Computed values

Calculations on tetragonal SrPtAuSn<sub>2</sub>(100) (P4/nmm, #129) (9.4 Å thick film) with HSE (remark: doubtful) yield a density of states within about 0.2 eV of the Fermi level of 0.440 states/eV per atom.
Calculations on hexagonal Ta<sub>2</sub>MoN<sub>3</sub>(10-11) (P-62m, #189) (9.7 Å thick film) with HSEsol yield a calculated band gap of 0.00 eV.
Calculations on rhombohedral ordered MgSe<sub>0.25</sub>Te<sub>0.75</sub>(11-20) (R3m, #160) (11.2 Å thick film) with PBEsol+D3(BJ) (remark: doubtful: it includes the strain energy of another functional's geometry) yield a surface energy of 0.60 J/m2.
Calculations on a neutral Ga monovacancy (site 4 of 6) in rhombohedral Ga<sub>6</sub>AlP<sub>6</sub>As (R3m, #160) (42-atom cell, μ<sub>i</sub> = μ<sub>i</sub>(pure element)) with vdW-DF2 (remark: doubtful: it includes the strain energy of another functional's geometry) yield a formation energy of 1.70 eV.
With r2SCAN+SOC, we obtain for a neutral Cu antisite on the Ta site in orthorhombic TaCuGaAl (Pmmm, #47) (32-atom cell, μ<sub>i</sub> = μ<sub>i</sub>(pure element)) (remark: doubtful: it includes the strain energy of another functional's geometry) a formation energy of 1.32 eV.
Calculations on trigonal Nb<sub>2</sub>W<sub>4</sub>Mo<sub>3</sub>(0001) (P-3m1, #164) (8.2 Å thick film) with GGA-PBEsol yield a work function of 4.17 eV.
Calculations on trigonal VMo<sub>2</sub>CrN<sub>4</sub>(11-20) (P3m1, #156) (4.2 Å thick film) with r²SCAN yield a surface energy of 2.81 J/m2.
Calculations on a neutral Hf-on-Ir antisite in Sc2HfIr2 (P-3m1) (45-atom cell, from the pure elements) with rev-vdW-DF2 (remark: doubtful: it includes the strain energy of another functional's geometry) yield a formation energy of 4.55 eV.
With r²SCAN, we obtain for a neutral Ge monovacancy (next to 1 S, 3 Se and 2 Te) in monoclinic Ge<sub>5</sub>S<sub>2</sub>Se<sub>2</sub>Te (Cm, #8) (30-atom cell, μ<sub>i</sub> = μ<sub>i</sub>(pure element)) (remark: doubtful: it includes the strain energy of another functional's geometry) a formation energy of -0.04 eV.
Calculations on Ge incorporated on the Si sublattice in orthorhombic La<sub>5</sub>Si<sub>2</sub>Sb (Fmmm, #69) (1 out of 8) with PET-OMAD-S (machine-learned potential) yield a substitution energy of -0.25 eV.
Calculations on orthorhombic In<sub>2</sub>Ga<sub>3</sub>AsSb<sub>4</sub> (Imm2, #44) with HSE (remark: doubtful: it includes the strain energy of another functional's geometry) yield a formation energy of -0.25 eV/atom.
Calculations on neutral O at an interstitial site in monoclinic Li<sub>3</sub>LuBr<sub>6</sub> (C2, #5) (50-atom cell, μ<sub>i</sub> = μ<sub>i</sub>(pure element)) with HSE (remark: doubtful: it includes the strain energy of another functional's geometry) yield a formation energy of 0.37 eV.